Calculations on a S-for-N substitution in AlN (charge 0, spin 1/2, about Cs symmetry, nucleus: N with 4 Al at 1.86 to 1.90 Å, 1.88 Å from the atom with the most spin, mean of 2 alike) with r2SCAN on HSE06 geometries (remark: in a test radical the isotropic part was over 25% off the all-electron value) yield a ¹⁴N isotropic hyperfine coupling constant of 38.3 MHz and a nitrogen-14 anisotropic hyperfine parameter (A∥ − a)/2 of 2.21 MHz.